PBEsol gives rhombohedral PbSiAs₂ [No. 160] an E_form of 0.3 eV/atom.

SCAN predicts that tetragonal Al₃NiCoRu [No. 99] (remark: doubtful: it includes the strain energy of another functional's geometry) has an E_form of -0.8 eV/atom.

PBEsol predicts that tetragonal CuNaO [No. 139] has an E_form of -1.0 eV/atom.

PBEsol predicts that tetragonal Sn₄ZnS₅ [No. 139] has an E_form of -0.4 eV/atom.

PBEsol gives MgZnO2 [Imma] an E_form of -2.1 eV/atom.

SevenNet-0 (machine-learned potential) gives Cu2CdO4 [R3m] an E_form of -0.6 eV/atom.

MACE-MPA-0 (machine-learned potential) predicts that Ca6CAs2Te [P4/mmm] has an E_form of -0.3 eV/atom.

PET-MAD-S 1.6 (machine-learned potential) predicts that rhombohedral Cd₃PbSe₄ [No. 160] has an E_form of -0.7 eV/atom.

optB86b-vdW predicts that orthorhombic ordered Si₀.₅Ge₀.₅ [No. 44] has an E_form of 0.0 eV/atom.

PET-MAD-S 1.6 (machine-learned potential) gives tetragonal ordered PbS₀.₂₅Se₀.₇₅ [No. 139] an E_form of -0.7 eV/atom.

LDA predicts that rhombohedral AgNiRu₂ [No. 166] (remark: doubtful: it includes the strain energy of another functional's geometry) has an E_form of 0.4 eV/atom.

PBE predicts that orthorhombic PbSrO₂ [No. 28] (remark: doubtful: it includes the strain energy of another functional's geometry) has an E_form of -1.9 eV/atom.